compound & symmetry & case & method & result \\
\hline
NaLiNb2O6 & #146 & - & PBEsol & length of lattice vector a 5.274 Å; lattice constant c 14.83 Å; D_calc 4.346 g/cm3; mean nearest-neighbor separation 1.962 Å; mean Nb–neighbor distance (3 nearest neighbors) 1.889 Å \\
InGaSeTe & - & Cd_In defect in a sheet, 25% Cd substitution & PBE & thickness excluding van der Waals radii 5.451 Å; average distance from the dopant site to its 4 nearest neighbors 2.782 Å; relative variation of the area per atom -4.686 % \\